First-principles data

| Formula | Symmetry | Functional | Result |
|---|---|---|---|
| K2(BF4)Cl | P-4m2 | r2SCAN | E_f -2.93 eV per atom |
| MnSi2B2O8 | P-3, trigonal | r2SCAN+U | atomic volume 10.0 A^3/atom |
| AlAsO4 | I41md | PBE | elastic shear modulus 130 GPa; Young's modulus 319 GPa |
| Lu2Rh9B6 | P6/mmm, hexagonal | r2SCAN | E_f -0.67 eV per atom |